Calculated properties

According to PBEsol ΔSCF on r²SCAN+rVV10 geometries, a surface N atom (bonded to 2 H and Si, and to C of the adsorbate; donating an H bond to N; 0.6 Å below the adsorbate-free surface's top heavy atom) beside intact adsorbed acetone on a-Si2N2O whose surface holds 1.7 NH2, 3.4 OH and 3.4 NH per nm² (adsorbate coverage of 0.85 per nm²) (remark: its lab check passed, but had no case like this; one small patch, and a learned potential made the glass; the surface is metastable, as it has a lower form) has a N 1s core-level binding energy (CLBE, from the surface's pre-adsorption vacuum level, aligned to one measured peak) of 404.75 eV and a N 1s chemical shift referenced to the substrate's own N 1s line of 2.46 eV.